{"formula": "MgZn3S2Te2", "sg": "Amm2", "xc": "DFT (PBEsol)", "bulk modulus [GPa]": 55}